Calculations on rhombohedral Ti<sub>3</sub>Mo<sub>3</sub>Au<sub>2</sub> (space group R32) with DFT-r2SCAN yield an enthalpy of formation of -0.20 eV atom⁻¹. With mBEEF, we obtain for orthorhombic Ti<sub>2</sub>Ru<sub>2</sub>CN (space group Imm2) (remark: doubtful: it includes the strain energy of another functional's geometry) an enthalpy of formation of -0.49 eV atom⁻¹. With DFT (LDA), we obtain for PbGe3 (space group I-42d) (remark: doubtful: it includes the strain energy of another functional's geometry) an enthalpy of formation of 0.15 eV atom⁻¹. Calculations on MgCd2Zn3Se6 (space group P3m1) with DFT-r2SCAN yield an enthalpy of formation of -0.89 eV atom⁻¹.